Simulation summary

| crystal | case | functional | remark | result |
|---|---|---|---|---|
| 5-atom cluster of antimony on an α-cristobalite SiO$_2$(101) slab terminated with 4.9 single silanols nm⁻² | minimum-energy configuration found, non-reacted with the surface | DFT (PBEsol) | the same calculation in r2SCAN+rVV10 missed its lab check | E$_b$ = [n E$_{adatom}$/slab − E$_{cluster}$/slab − (n − 1) E$_{slab}$]/n 2.46 eV; E_(N−1) + E$_1$ − E$_N$ (adsorbed clusters and isolated adatom) 1.78 eV; E$_{bind}$ per atom, free-atom reference (positive = stable) 2.50 eV; fragmentation energy, N → 3 + 2 atoms, both fragments adsorbed 2.52 eV |
| Rh_2 cluster adsorbed on Cu(100) | minimum-energy configuration found, non-reacted with the surface | RPBE | the same calculation in r2SCAN+rVV10 missed its lab check | E$_b$ = [n E$_{adatom}$/slab − E$_{cluster}$/slab − (n − 1) E$_{slab}$]/n 0.26 eV; E_(N−1) + E$_1$ − E$_N$ (adsorbed clusters and isolated adatom) 0.53 eV; energy per atom relative to the bulk metal 1.18 eV; E$_{bind}$ per atom, free-atom reference (positive = stable) 3.81 eV |
| supported Au_5 cluster on bare m-HfO$_2$($\bar{1}$11) | minimum-energy configuration found, non-reacted with the surface | DFT (PBEsol) | the same calculation in r2SCAN+rVV10 missed its lab check; rests on an intact structure that is metastable against reacting with the surface | E$_b$ = [n E$_{adatom}$/slab − E$_{cluster}$/slab − (n − 1) E$_{slab}$]/n 1.28 eV; E_(N−1) + E$_1$ − E$_N$ (adsorbed clusters and isolated adatom) 1.09 eV; energy per atom relative to the bulk metal 1.21 eV; E$_{bind}$ per atom, free-atom reference (positive = stable) 2.52 eV; fragmentation energy, N → 3 + 2 atoms, both fragments adsorbed 0.95 eV |
| graphene-supported Ru_6 cluster | minimum-energy configuration found, non-reacted with the surface | DFT (PBEsol) | the same calculation in r2SCAN+rVV10 missed its lab check | E$_b$ = [n E$_{adatom}$/slab − E$_{cluster}$/slab − (n − 1) E$_{slab}$]/n 2.30 eV; energy per atom relative to the bulk metal 3.14 eV; E$_{bind}$ per atom, free-atom reference (positive = stable) 4.63 eV; fragmentation energy, N → 4 + 2 atoms, both fragments adsorbed 5.10 eV; fragmentation energy, N → 3 + 3 atoms, both fragments adsorbed 4.85 eV |